r2SCAN meta-GGA predicts that La2SiO4Te (#57) has a h⁺ polaron eff. mass of 2.5 mₑ. r2SCAN+rVV10 and r2SCAN gives ZnBeTe2 (Pmn21) a h⁺ polaron eff. mass of 0.41 mₑ. r2SCAN meta-GGA gives Cd4ZnS5 (#160) a h⁺ polaron eff. mass of 1.2 mₑ. r2SCAN+rVV10 and r2SCAN gives NaCdSb (#62) a h⁺ polaron eff. mass of 0.38 mₑ. r2SCAN+rVV10 and r2SCAN predicts that CdZnTe2 (#122) has a h⁺ polaron eff. mass of 0.59 mₑ. r2SCAN+rVV10 and r2SCAN predicts that Al2SiTe (#122) has a h⁺ polaron eff. mass of 0.41 mₑ. r2SCAN meta-GGA predicts that CuInGeS4 (I-4) has a h⁺ polaron eff. mass of 1.4 mₑ. r2SCAN meta-GGA predicts that Ca2MgO3 (#164) has a h⁺ polaron eff. mass of 3.7 mₑ.